Calculated properties

## (010)-oriented Ba₂GeO₂S₂ surface in P2₁/m, 15.3 Å film
HSE06 hybrid DFT results
calculated minimum direct band gap: 4.289 eV

## (110)-oriented NbPdGa surface in I4mm, 8.2 Å film
DFT (PBEsol) results
work function φ: 4.34 eV